{"formula": "monoclinic Na₃Dy₂HoS₆", "sg": "C2/m, #12", "xc": "HSE06", "remark": "4f levels left out", "calculated band gap [eV]": 3.20}
{"formula": "CaLaRhPd", "sg": "Amm2", "xc": "r²SCAN", "calculated band gap [eV]": 0.00}
{"formula": "tetragonal Ba₂CuUO₆", "sg": "I4/m, #87", "xc": "HSE06", "calculated band gap [eV]": 3.16}
{"formula": "apatite-type Sr₅V₃O₁₂Br", "xc": "HSE06", "calculated band gap [eV]": 5.27}
{"formula": "RbTlThBr6", "sg": "P-31c", "xc": "HSE06", "calculated band gap [eV]": 4.52}
{"formula": "RbFeNpN3", "sg": "P-1", "xc": "r²SCAN", "calculated band gap [eV]": 0.47}
{"formula": "rhombohedral NbW₂Se₂S₄", "sg": "R3m, #160", "xc": "HSE06", "calculated band gap [eV]": 0.11}
{"formula": "hexagonal Mg₅Ga₆", "sg": "P6₃/mcm, #193", "xc": "r²SCAN", "calculated band gap [eV]": 0.00}
{"formula": "rhombohedral NaOsCl₆", "sg": "R3̄, #148", "xc": "HSE06", "calculated band gap [eV]": 2.06}
{"formula": "triclinic MgFe₂(PO₄)₂(OH)₂·8H₂O", "sg": "P1̄, #2", "xc": "HSE06", "calculated band gap [eV]": 3.84}
{"formula": "K2AgBiF6", "sg": "P21/c", "xc": "r²SCAN", "calculated band gap [eV]": 3.38}
{"formula": "rhombohedral CaMnIn₄O₈", "sg": "R3m, #160", "xc": "HSE06", "calculated band gap [eV]": 0.60}
{"formula": "triclinic KHg₂F₈", "sg": "P1̄, #2", "xc": "HSE06", "calculated band gap [eV]": 0.00}
{"formula": "monoclinic CuZnGe₂O₆", "sg": "C2/c, #15", "xc": "HSE06", "calculated band gap [eV]": 3.50}
{"formula": "Bi2SnS4", "sg": "C2/m", "xc": "HSE06", "calculated band gap [eV]": 0.77, "observed": "Bi2SnS4 (hexagonal): band gap = 0.54 eV"}
{"formula": "trigonal Ce₂N₂S", "sg": "P3̄m1, #164", "xc": "HSE06", "calculated band gap [eV]": 2.00}